We ran MACE-MPA-0+D3(BJ) (machine-learned potential) on orthorhombic YSeCl (space group Pmmn, no. 59) and found that its bulk elastic modulus is 27 GPa. When In4Al2Sb3As3 (space group P-4m2) is calculated with DFT (r2SCAN), the bulk elastic modulus is 54 GPa. When tetragonal CrRu2ZnN (space group P4/mmm, no. 123) is calculated with SevenNet-0 (machine-learned potential), the bulk elastic modulus is 291 GPa. We ran DFT-PBEsol on monoclinic Cs2KRbSe6 (space group Cm, no. 8) and found that its bulk elastic modulus is 15 GPa. We ran PET-MAD-S 1.6 (machine-learned potential) on tetragonal Cd3SnS3Se (space group P4/mmm, no. 123) and found that its bulk elastic modulus is 66 GPa. When triclinic PdSe2Br6 (space group P-1, no. 2) is calculated with SevenNet-0+D3(BJ) (machine-learned potential) (remark: doubtful: it relaxed to a cell whose proportions differ from the given one's by over 8%), the bulk elastic modulus is 8 GPa. We ran PET-OMAD-S+D3(BJ) (machine-learned potential) on tetragonal CSe2 (space group P4_2/mnm, no. 136) and found that its bulk elastic modulus is 12 GPa. When Fe (Im-3m) is measured, the bulk modulus is 169.8 GPa (293 K, soft iron). When bcc Fe is calculated with DFT (r2SCAN), the bulk elastic modulus is 186 GPa. When orthorhombic V3Sb (space group Cmcm, no. 63) is calculated with DFT-PBEsol, the bulk elastic modulus is 159 GPa. We ran SevenNet-0 (machine-learned potential) on monoclinic Rh3AgCu4 (space group Cm, no. 8) and found that its bulk elastic modulus is 157 GPa. In experiments on Li (phase not stated), the bulk modulus is 11.6 GPa (measurement temperature between 1 and 300 K). When hexagonal close-packed Li is calculated with MEAM (force field), the bulk elastic modulus is 14 GPa. We ran DFT-PBEsol on Ba3HfZr2P6 (space group C2/m) and found that its bulk elastic modulus is 77 GPa. We ran Stillinger-Weber (force field) on trigonal Cd5ZnSe4Te2 (space group P3m1, no. 156) and found that its bulk elastic modulus is 50 GPa. When tetragonal MgNa2SnTe4 (space group I-4, no. 82) is calculated with DFT (r2SCAN) (remark: doubtful: it relaxed to a cell whose proportions differ from the given one's by over 8%), the bulk elastic modulus is 19 GPa. We ran PET-OMat-S (machine-learned potential) on orthorhombic Ga4Al3N4As3 (space group Imm2, no. 44) and found that its bulk elastic modulus is 109 GPa. When Cr2P (space group Fm-3m) is calculated with DFT-PBEsol, the bulk elastic modulus is 165 GPa.